cubic BN, interstitial O atom, neutral by r²SCAN + T-matrix (remark: not checked against measurements) => resonance frequency for phonon scattering 7.7 THz
zinc-blende GeSi [F-43m], Pt on Si's site, ordered model, neutral by r²SCAN + T-matrix (remark: not checked against measurements; rough, as its electronic state depends on the k-points; the real, disordered material conducts heat much less well; rough, as an atom is too loosely held to be harmonic) => resonance frequency for phonon scattering 0.42 THz
4H-SiC, Mg-for-C substitution, 4H polytype, quasi-cubic (k) C site, neutral, Mg relaxed off the site, like an interstitial beside a vacancy by HSE06 (partly with r²SCAN force constants) + T-matrix (remark: not checked against measurements; from a small supercell, whose images affect the defect strongly) => resonance frequency for phonon scattering 5.6 THz
cubic BAs [F$\bar{4}$3m, #216], Ga-for-B substitution, neutral by HSE06 (partly with r²SCAN force constants) + T-matrix (remark: not checked against measurements) => resonance frequency for phonon scattering 3.6 THz
C [Fd$\bar{3}$m, #227], interstitial F atom, charge +1 by HSE06 (partly with r²SCAN force constants) + T-matrix (remark: not checked against measurements; from a small supercell, whose images affect the defect strongly; rough, as an atom is too loosely held to be harmonic) => resonance frequency for phonon scattering 2.3 THz
c-Si, Co substitutional, neutral, 1 unpaired electron by r²SCAN + T-matrix (remark: not checked against measurements; leaves out scattering by the defect's spin or reorientation; rough, as its electronic state depends on the k-points) => resonance frequency for phonon scattering 1.7 THz
wurtzite AlN, Se-for-N substitution, charge -1 by PBEsol (partly with r²SCAN force constants) + T-matrix (remark: not checked against measurements; the defect's scattering is probably a little low; a weak resonance can come from the cell's size) => resonance frequency for phonon scattering 4.0 THz
diamond-cubic Ge, Hf substitutional, neutral, Hf relaxed off the site, like an interstitial beside a vacancy by r²SCAN + T-matrix (remark: not checked against measurements; rough, as its electronic state depends on the k-points) => resonance frequency for phonon scattering 1.2 THz